An ordered monolayer of the amine C8H19N (R-NH2 → RNH2*, R = octyl) on bare Cu(111) (3.64 molecules per nm², 1 per cell) was studied in optB88-vdW on rev-vdW-DF2 geometries (remark: not checked against measurements), where its reaction energy per molecule (from the uncoated surface and the gas, negative if favourable) equals -1.50 eV.